DFT results

compound & space group & system & functional & remark & result \\
\hline
intermetallic V$_4$WRu & P4/mmm & (110) surface plane, 8.4 Å thin film & PET-OMat-S (machine-learned potential) & - & specific surface energy 2.8 J/m2 \\
indium rhodium bromide InRhBr$_6$ & C2 & - & vdW-DF-cx & doubtful & reciprocal of the direction-averaged inverse hole effective mass 1.873 m_0 \\